Task: estimate the r2SCAN+rVV10 result for wurtzite ZnO ((0001) film at 0% biaxial strain) (remark: not checked against measurements).
Answer: basal-plane static dielectric constant at fixed strain 8.72 and static dielectric constant parallel to c at constant strain, ε∥^S 9.52

Q: What does HSE06 give for Li/Al co-substituted wurtzite ZnO with cation-site fractions of 8.33% Li and 8.33% Al (stress-free, one quasi-random Zn40Li4Al4O48 cell) (remark: not checked against measurements)?
A: The basal-plane static dielectric constant at fixed strain is 8.25 and the static dielectric constant parallel to c at constant strain, ε∥^S is 9.62.

Task: estimate the LDA result for wurtzite-type Al0.67Sc0.33N substituted with zinc on 12.5% of the cation sites and compensating nitrogen vacancies on 4.17% of the nitrogen sites (stress-free, one quasi-random Al26Sc16Zn6N46 cell).
Answer: basal-plane static dielectric constant at fixed strain 10.50 and static dielectric constant parallel to c at constant strain, ε∥^S 15.74

Q: What does HSE06 give for Sc-doped wurtzite GaN with Sc on 41.7% of cation sites, confined to alternate (0001) planes (stress-free, Ga28Sc20N48 cell) (remark: not checked against measurements)?
A: The basal-plane static dielectric constant at fixed strain is 10.90 and the static dielectric constant parallel to c at constant strain, ε∥^S is 12.31.

Q: What does r2SCAN+rVV10 give for Si,C-codoped wurtzite Al0.67Sc0.33N with 4.17% of the cation sites occupied by Si and 4.17% of the anion sites by C (stress-free, one quasi-random Al30Sc16Si2C2N46 cell)?
A: The basal-plane static dielectric constant at fixed strain is 9.70 and the static dielectric constant parallel to c at constant strain, ε∥^S is 13.75.

Q: What does r2SCAN give for Si,C-codoped wurtzite AlN with 4.17% of the cation sites occupied by Si and 4.17% of the anion sites by C (stress-free, one quasi-random Al46Si2C2N46 cell)?
A: The basal-plane static dielectric constant at fixed strain is 7.94 and the static dielectric constant parallel to c at constant strain, ε∥^S is 9.41.

Task: estimate the r2SCAN+rVV10 result for wz-AlN with a cation-site Lu concentration of 50% (stress-free, one quasi-random Al24Lu24N48 cell).
Answer: basal-plane static dielectric constant at fixed strain 10.13 and static dielectric constant parallel to c at constant strain, ε∥^S 13.92

Q: What does r2SCAN give for wurtzite ZnO with Li on 4.17% of the cation sites and Y on 4.17% of the cation sites (stress-free, one quasi-random Zn44Li2Y2O48 cell) (remark: not checked against measurements)?
A: The basal-plane static dielectric constant at fixed strain is 8.81 and the static dielectric constant parallel to c at constant strain, ε∥^S is 10.21.

Task: estimate the r2SCAN result for wz-Al0.75Sc0.25N with a cation-site La concentration of 12.5% (stress-free, one quasi-random Al30Sc12La6N48 cell).
Answer: basal-plane static dielectric constant at fixed strain 11.82 and static dielectric constant parallel to c at constant strain, ε∥^S 15.70

Task: estimate the r2SCAN+rVV10 result for Zn/Zr co-substituted wurtzite AlN with cation-site fractions of 8.33% Zn and 8.33% Zr ((0001) film at -3% biaxial strain, one quasi-random Al40Zn4Zr4N48 cell) (remark: not checked against measurements).
Answer: basal-plane static dielectric constant at fixed strain 8.55 and static dielectric constant parallel to c at constant strain, ε∥^S 10.85

Task: estimate the r2SCAN+rVV10 result for wurtzite Al0.83Sc0.17N with La on 8.33% of the cation sites (stress-free, one quasi-random Al36Sc8La4N48 cell).
Answer: basal-plane static dielectric constant at fixed strain 10.32 and static dielectric constant parallel to c at constant strain, ε∥^S 13.42

Q: What does LDA give for wz-Al0.67Sc0.33N with a cation-site Y concentration of 8.33% ((0001) film at -3% biaxial strain, one quasi-random Al28Sc16Y4N48 cell) (remark: not checked against measurements)?
A: The basal-plane static dielectric constant at fixed strain is 10.42 and the static dielectric constant parallel to c at constant strain, ε∥^S is 13.05.